DFT results

At the r²SCAN level, BaSrAu<sub>2</sub>Sn (space group #44) (ordering with Imm2 symmetry, 47% of pairs unlike) shows a heat of formation of -0.8 eV/atom.
According to LDA, PbO2 (space group Pnma) (remark: doubtful: it includes the strain energy of another functional's geometry) has a heat of formation of -1.2 eV/atom. Experimentally, PbO2 (tetragonal, P42/mnm) has a formation enthalpy of -0.9584 eV/atom (298 K).
At the HSE06 level, LaCo<sub>2</sub>Ge<sub>2</sub> (space group #139) (remark: doubtful: it includes the strain energy of another functional's geometry) shows a heat of formation of -0.4 eV/atom.
According to MACE-MPA-0 (machine-learned potential), V<sub>3</sub>Al (space group #194) has a heat of formation of -0.1 eV/atom.
At the MACE-MPA-0 (machine-learned potential) level, FePbGe (space group #46) shows a heat of formation of 0.3 eV/atom.
At the LAK level, MoReTe<sub>4</sub> (space group #187) (remark: doubtful: it includes the strain energy of another functional's geometry) shows a heat of formation of 0.0 eV/atom.
At the r2SCAN+D3(BJ) level, SnC (space group #156) shows a heat of formation of 0.7 eV/atom.
According to PET-MAD-S 1.6 (machine-learned potential), MgPt<sub>4</sub>PdSb (space group #123) has a heat of formation of -0.5 eV/atom.
According to MS0, SnSeTe (space group #11) (remark: doubtful: it includes the strain energy of another functional's geometry) has a heat of formation of -0.2 eV/atom.
According to r²SCAN, Ga2B4AsSb5 (space group Pmm2) has a heat of formation of 0.2 eV/atom.
According to N12, Sc<sub>3</sub>Sn<sub>2</sub>N<sub>4</sub> (space group #166) has a heat of formation of -0.7 eV/atom.
At the rVV10 level, Tl<sub>2</sub>Te<sub>5</sub> (space group #15) shows a heat of formation of 0.0 eV/atom.
At the AM05 level, Ni6Au2SnPb11 (space group Pm) (remark: doubtful: it includes the strain energy of another functional's geometry) shows a heat of formation of 0.0 eV/atom.
At the r2SCAN+D3(BJ) level, C<sub>54</sub>H<sub>58</sub>Ge<sub>2</sub> (space group #2) (remark: doubtful: it includes the strain energy of another functional's geometry) shows a heat of formation of -0.1 eV/atom.
At the PET-OMat-S (machine-learned potential) level, TiNbAu<sub>8</sub>Ag<sub>2</sub> (space group #123) shows a heat of formation of -0.2 eV/atom.
According to PBEsol, K<sub>3</sub>Na<sub>6</sub>SbAs<sub>2</sub>O<sub>12</sub> (space group #23) has a heat of formation of -1.7 eV/atom.
According to r²SCAN, VO (space group #216) (remark: not the ground state) has a heat of formation of -2.0 eV/atom. Measurements on VO (face-centred cubic, Fm-3m) find a formation enthalpy of -431.8 kJ/mol (298 K).
At the SevenNet-0 (machine-learned potential) level, Sr<sub>2</sub>Pd<sub>3</sub>CuBi<sub>4</sub> (space group #115) shows a heat of formation of -0.5 eV/atom.
According to PBEsol, Hf<sub>2</sub>AlSi<sub>2</sub> (space group #71) has a heat of formation of -0.7 eV/atom.
At the r²SCAN level, ordered Mg<sub>0.2</sub>Hg<sub>0.4</sub>Zn<sub>0.4</sub>Te (space group #160) shows a heat of formation of -0.5 eV/atom.
According to LAK, ordered Mo<sub>0.5</sub>W<sub>0.5</sub>Te<sub>2</sub> (space group #187) (remark: doubtful: it includes the strain energy of another functional's geometry) has a heat of formation of -0.1 eV/atom.
At the LDA level, Ba<sub>2</sub>ScTaO<sub>6</sub> (space group #123) (remark: doubtful: it includes the strain energy of another functional's geometry) shows a heat of formation of -3.5 eV/atom.
According to vdW-DF2, InBNP (space group #12) has a heat of formation of -0.2 eV/atom.
At the MACE-MPA-0 (machine-learned potential) level, RhAg<sub>3</sub>Cu<sub>4</sub> (space group #139) shows a heat of formation of 0.1 eV/atom.